the reaction Ta(NH3)Cp(CO)2* → TaCp(CO)2* + NH3* on N-terminated ε-TaN(10-11) | rev-vdW-DF2 (remark: further bonds break past the saddle) | breaking Ta-N bond distance at the TS: 3.09 angstrom | ν_imag of the transition state (magnitude, slab frozen): 160 cm-1 | total net Bader charge of the adsorbed species in the TS geometry: -1.23 e | ZPE(TS) − ZPE(reactant state): -0.06 eV